Calculated properties

At the rev-vdW-DF2 level, MoN(CO)* dissociation into MoN* and CO* on Mo(110) (remark: the saddle is mainly another motion than the bond's breaking) shows a stretched Mo-C bond length in the TS geometry (bond breaking) of 3.14 Å, a modulus of the imaginary harmonic frequency of the transition structure on a rigid slab of 36 cm^-1, a q_Bader(ads) at the TS of -1.88 e and a ZPE(TS) − ZPE(reactant state) of -0.03 eV.